First-principles data

Formula & System & Functional & Remark & Molecular adsorption energy (negative if bound) [eV] \\
\hline
amorphous SiO2 with 4.1 OH per nm² & methoxo(methyl)bis(methylcyclopentadienyl)hafnium adsorbed, 1.45 nm² cell & optB88-vdW//r2SCAN+rVV10 & not checked against measurements; one patch of a glass that a learned potential made; the reference surface relaxed to a lower form; the slab has a lower form & -1.84 \\
a-Si$_{3}$N$_{4}$ surface bearing 4.3 NH$_{2}$ groups and 4.3 NH groups per nm² & (ethylcyclopentadienyl)(pyrrolyl)ruthenium adsorbed on a full inhibitor layer of acetic acid (bound by AcOH + NH2* → C2H3O2* + NH3; 4.3 per nm²), less one molecule per cell,, 1.16 nm² cell & optB88-vdW//r2SCAN+rVV10 & not checked against measurements; one patch of a glass that a learned potential made; the slab has a lower form & -1.24 \\
clean ruthenium (0001) surface & MoCl5 adsorbed on a full inhibitor layer of 3-hexyne (bound by hexyne → C6H9* + ½ H2; 3.2 per nm²), less one molecule per cell,, 1.57 nm² cell & rev-vdW-DF2//r2SCAN+rVV10 & not checked against measurements; its electronic state is in doubt & -2.14 \\
a-Al$_{2}$O$_{3}$ (7.2 OH/nm²) & bis(cyclopentadienyl)dihydridomolybdenum adsorbed on a full inhibitor layer of acetic acid (bound by AcOH + OH* → C2H3O2* + H2O; 5.4 per nm²), 1.11 nm² cell & ωB97M-V//r2SCAN+rVV10 & not checked against measurements; one patch of a glass that a learned potential made; the reference layer relaxed to a lower form; the slab has a lower form & -0.74 \\
clean copper (111) surface & HfCl4 adsorbed on a full inhibitor layer of acetic acid (bound by AcOH → C2H3O2* + ½ H2; 6.7 per nm²), less one molecule per cell,, 1.48 nm² cell & rev-vdW-DF2//r2SCAN+rVV10 & not checked against measurements; the inhibitors move aside, over an unknown barrier & -1.82 \\
(110)-oriented silicon terminated with one hydrogen per topmost surface atom & aniline adsorbed, 1.25 nm² cell & r2SCAN+rVV10 & not checked against measurements & -0.49 \\
clean C54-TiSi$_{2}$(001) & MoCl5 adsorbed on a full inhibitor layer of aniline (bound by aniline → C6H6N* + H*; 4.5 per nm²), less one molecule per cell,, 1.57 nm² cell & r2SCAN+rVV10 & not checked against measurements; the slab has a lower form & -2.42 \\
a-HfO$_{2}$ (6.7 OH/nm²) & HfI4 adsorbed on a full inhibitor layer of butanethiol (bound by BuSH + OH* → C4H9S* + H2O; 3.3 per nm²), less one molecule per cell,, 1.19 nm² cell & optB88-vdW//r2SCAN+rVV10 & not checked against measurements; one patch of a glass that a learned potential made & -1.59 \\